DFT results

| Formula | Symmetry | Case | Functional | Remark | Formation energy [eV] |
|---|---|---|---|---|---|
| orthorhombic MoTaS2Se2 | Pmc21, #26 | neutral Se-on-S antisite defect (Se_S) (next to 1 Mo and 2 Ta), 24 atoms per supercell, pure elements as reference | r2SCAN+D3(BJ) | - | 0.55 |
| tetragonal GaPdLaN | P4/nmm, #129 | neutral Pd vacancy defect (Vac_Pd), 32 atoms per supercell, pure elements as reference | DFT-HSE06 | doubtful: it includes the strain energy of another functional's geometry | 2.26 |
| Pt2Cu3Zn3 | Pmmm | neutral Cu-on-Pt antisite, 32-atom cell, from the pure elements | SevenNet-l3i5 (machine-learned potential) | - | 1.11 |
| tetragonal NbTaHf2C4 | I4/mmm, #139 | neutral Hf vacancy defect (Vac_Hf), 32 atoms per supercell, pure elements as reference | mBEEF | doubtful: it includes the strain energy of another functional's geometry | 6.86 |